the gas-phase dissociative ionization e⁻ + RhH(PF3)4 → RhH(PF3)3⁺ + PF3 + 2 e⁻ by PBE0-D3(BJ)//ωB97X-D3(BJ) (remark: not checked against measurements) → thermodynamic threshold (T = 0 K) 9.71 eV
gas-phase dissociative electron attachment e⁻ + Mo(EtCp)(NO) → Mo(EtCp) + NO⁻ by B2GP-PLYP-D3(BJ)//ωB97X-D3(BJ) (remark: not checked against measurements; a ground state's spin is unsure; spin-contaminated) → thermodynamic threshold (T = 0 K) 3.32 eV